First-principles data

r2SCAN run on amorphous InGaZnO4 of low density (5.24 g/cm³), O atom (bonded to 2 In and 2 Zn; 3.07 Å from the defect) at interstitial H (charge -1; as H on metal; nearest metals In at 1.7 Å, Ga at 2.7 Å, Zn at 3.0 Å, Zn at 3.3 Å and Ga at 3.5 Å) (remark: such values missed their lab check; a learned potential made the glass; usually not the lowest form at this charge; the sign means little, as η is near 1) finished: C_Q (e²qQ/h) of ¹⁷O = 3.54 MHz, quadrupole asymmetry parameter η = 0.94